First-principles data

r2SCAN+rVV10 run on HfO₂ in the tetragonal P42/nmc structure with Y replacing 6.25% of the cations, charge-balanced by vacancies on 1.56% of the O sites, epitaxially strained to the (001) plane of the polar phase at -3% biaxial strain, in its own lowest-energy orientation, single Hf₃₀Y₂O₆₃ SQS finished: volume per cation site = 32.33 Å³, mean in-plane stress (positive if tensile) = -9.9 GPa
r2SCAN+rVV10 run on polar Pca2₁ phase of Hf₀.₅Zr₀.₅O₂ with 6.25 cat.% Gd and compensating vacancies on 1.56% of O sites, Hf₁₅Zr₁₅Gd₂O₆₃ SQS (one configuration), (001) film strained biaxially by -2%, collective polarization reversal with role reversal of polar and spacer layers (remark: 4f levels left out) finished: volume per cation site (at the transition state) = 33.01 Å³, calculated band gap (at the transition state) = 4.03 eV
r2SCAN+rVV10 run on (Zn, Zr)-codoped w-Al₀.₇₅Sc₀.₂₅N with Zn on 2.08% and Zr on 2.08% of cation sites, fully relaxed, single Al₃₄Sc₁₂ZrZnN₄₈ SQS finished: volume per cation site = 22.69 Å³, c/a ratio = 1.552, mean internal parameter u = 0.3911
r2SCAN+rVV10 run on Pca21-phase HfO₂ with Zr on 75% of cation sites, the Zr dopants taking adjacent cation planes normal to the polar phase's c axis in succession, Zr₂₄Hf₈O₆₄ simulation cell under stress-free conditions, homogeneous 180° switching with the roles of the ferroelectric and spacer layers reversed (remark: another path to the same state is lower) finished: volume per cation site (at the transition state) = 36.10 Å³, calculated band gap (at the transition state) = 5.11 eV
r2SCAN+rVV10 run on (Ca, Ta)-codoped w-GaN with Ca on 8.33% and Ta on 4.17% of cation sites, zero stress, single Ga₄₂Ca₄Ta₂N₄₈ SQS, lowest-energy unconstrained switching path found, 48 f.u. reversed finished: volume per cation site (at the transition state) = 24.23 Å³, c/a ratio (at the transition state) = 1.629, calculated band gap (at the transition state) = 1.82 eV
r2SCAN+rVV10 run on polar orthorhombic (Pca2_1) ZrO₂, Al on 3.12% of cation sites, Gd on 3.12% of cation sites, compensating O vacancies on 1.56% of O sites, stress-free, one SQS (Zr₃₀AlGdO₆₃), homogeneous switching, polar layers become spacers and spacers become polar (remark: 4f levels left out) finished: volume per cation site (at the transition state) = 34.30 Å³, calculated band gap (at the transition state) = 4.14 eV
r2SCAN+rVV10 run on wurtzite Al₀.₆₇Sc₀.₃₃N doped with 16.7% B on the cation sites, biaxially strained (+1%) (0001) film, single Al₂₄Sc₁₆B₈N₄₈ SQS, coherent polarization reversal through the layered hexagonal phase finished: volume per cation site (at the transition state) = 20.68 Å³, c/a ratio (at the transition state) = 1.391, calculated band gap (at the transition state) = 1.75 eV
r2SCAN+rVV10 run on polar orthorhombic (Pca21) HfO2 with In on 12.5% of the cation sites and compensating vacancies on 3.12% of the O sites, stress-free, one quasi-random Hf28In4O62 cell finished: volume per cation site = 33.43 Å³, mean polar displacement of the anions from their fluorite sites = 0.247 Å
r2SCAN+rVV10 run on layered hexagonal (held flat) GaN with Ca on 6.25% of the cation sites and compensating vacancies on 2.08% of the N sites, stress-free, one quasi-random Ga45Ca3N47 cell finished: volume per cation site = 22.60 Å³, c/a ratio = 1.379
r2SCAN+rVV10 run on polar Pca2₁ phase of ZrO₂ with 18.8 cat.% Sc and compensating vacancies on 4.69% of O sites, fully relaxed, single Zr₂₆Sc₆O₆₁ SQS (remark: a more distorted form of the stress-free polar phase is lower) finished: volume per cation site = 33.62 Å³, mean polar displacement of the anions from their fluorite sites = 0.216 Å
r2SCAN+rVV10 run on polar Pca2₁ phase of HfO₂ with 6.25 cat.% La and compensating vacancies on 1.56% of O sites, (001)-oriented film at -2% biaxial strain, single Hf₃₀La₂O₆₃ special quasirandom structure finished: volume per cation site = 32.89 Å³, mean polar displacement of the anions from their fluorite sites = 0.292 Å, mean in-plane stress (positive if tensile) = -9.3 GPa
r2SCAN+rVV10 run on polar Pca2₁ phase of ZrO₂ with 6.25 cat.% Er and compensating vacancies on 1.56% of O sites, zero stress, single Zr₃₀Er₂O₆₃ SQS, lowest-energy unconstrained switching path found, 32 f.u. reversed (remark: 4f levels left out) finished: volume per cation site (at the transition state) = 34.19 Å³, calculated band gap (at the transition state) = 4.15 eV
r2SCAN+rVV10 run on polar o-ZrO₂ co-doped on the cation sublattice with La (6.25%) and Ta (6.25%), (001)-oriented film at -2% biaxial strain, single Zr₂₈La₂Ta₂O₆₄ special quasirandom structure finished: volume per cation site = 33.59 Å³, mean polar displacement of the anions from their fluorite sites = 0.295 Å, mean in-plane stress (positive if tensile) = -9.1 GPa
r2SCAN+rVV10 run on polar orthorhombic (Pca21) Hf0.5Zr0.5O2 with Ge on 6.25% of the cation sites, (001) film at -2% biaxial strain, one quasi-random Hf15Zr15Ge2O64 cell, uniform polarization reversal with the polar and spacer layers swapping roles finished: volume per cation site (at the transition state) = 32.48 Å³, calculated band gap (at the transition state) = 4.52 eV
r2SCAN+rVV10 run on polar Pca2₁ phase of Hf₀.₅Zr₀.₅O₂ with 3.12 cat.% Sr and compensating vacancies on 1.56% of O sites, (111)-oriented film at -2% biaxial strain, single Zr₁₆Hf₁₅SrO₆₃ special quasirandom structure finished: volume per cation site = 32.99 Å³, mean polar displacement of the anions from their fluorite sites = 0.294 Å, mean in-plane stress (positive if tensile) = -8.1 GPa
r2SCAN+rVV10 run on polar Pca2₁ phase of HfO₂ with 6.25 cat.% Bi and compensating vacancies on 1.56% of O sites, fully relaxed, single Hf₃₀Bi₂O₆₃ SQS finished: volume per cation site = 33.64 Å³, mean polar displacement of the anions from their fluorite sites = 0.275 Å
r2SCAN+rVV10 run on (Mg, Ta)-codoped w-AlN with Mg on 25% and Ta on 12.5% of cation sites, (0001)-oriented film at +3% biaxial strain, single Al₃₀Mg₁₂Ta₆N₄₈ special quasirandom structure, lowest unconstrained polarization-switching path found for 48 formula units finished: volume per cation site (at the transition state) = 22.87 Å³, c/a ratio (at the transition state) = 1.451, calculated band gap (at the transition state) = 2.18 eV
r2SCAN+rVV10 run on polar Pca2₁ phase of Hf₀.₅Zr₀.₅O₂ with 3.12 cat.% Ca and compensating vacancies on 1.56% of O sites, epitaxially strained to the (001) plane of the polar phase at +1% biaxial strain, in its own lowest-energy orientation, single Zr₁₆Hf₁₅CaO₆₃ SQS finished: volume per cation site = 33.94 Å³, mean in-plane stress (positive if tensile) = 2.3 GPa
r2SCAN+rVV10 run on calcium and tantalum co-doped GaN, hexagonal BN-like polymorph with planarity enforced, 33.3% and 16.7% of cation sites respectively, fully relaxed, single Ga₂₄Ca₁₆Ta₈N₄₈ SQS finished: volume per cation site = 26.36 Å³, c/a ratio = 1.229
r2SCAN+rVV10 run on wurtzite GaN with Zn on 12.5% of the cation sites and Ti on 12.5% of the cation sites, stress-free, one quasi-random Ga36Zn6Ti6N48 cell finished: volume per cation site = 23.01 Å³, c/a ratio = 1.615, mean internal parameter u = 0.3789
r2SCAN+rVV10 run on (Li, Zr)-codoped w-GaN with Li on 12.5% and Zr on 25% of cation sites, fully relaxed, single Ga₃₀Zr₁₂Li₆N₄₈ SQS finished: volume per cation site = 24.54 Å³, c/a ratio = 1.535, mean internal parameter u = 0.3944
r2SCAN+rVV10 run on tetragonal-phase ZrO₂ with space group P42/nmc, film constrained in plane to the (011) net of the polar phase, biaxially strained by 0%, in its own energetically favored orientation finished: volume per cation site = 33.92 Å³, mean in-plane stress (positive if tensile) = 1.8 GPa
r2SCAN+rVV10 run on wurtzite AlN doped with 33.3% Sc on the cation sites, (0001)-oriented film at +3% biaxial strain, single Al₃₂Sc₁₆N₄₈ special quasirandom structure finished: volume per cation site = 23.32 Å³, c/a ratio = 1.420, mean internal parameter u = 0.4169, mean in-plane stress (positive if tensile) = 7.2 GPa
r2SCAN+rVV10 run on polar Pca2₁ phase of Hf₀.₅Zr₀.₅O₂ with 6.25 cat.% Sc and compensating vacancies on 1.56% of O sites, (111) thin film, in-plane biaxial strain -3%, one Hf₁₅Zr₁₅Sc₂O₆₃ quasirandom supercell, homogeneous ferroelectric switching with the path passing through the tetragonal polymorph finished: volume per cation site (at the transition state) = 32.85 Å³, calculated band gap (at the transition state) = 4.26 eV